Calculated properties

Calculations on TiN (titanium nitride) (+0.5% biaxial strain parallel to (001)) with DFT (LDA) yield a calculated band gap E_g of 0.00 eV. As measured, unstrained TiN (rock-salt (B1), Fm-3m) has a band gap of 0 eV (a metal, no gap).
Calculations on ZnGaNO in Pmc21 (on the lattice of ZnAlNO) with revPBE0 yield a calculated band gap E_g of 3.68 eV.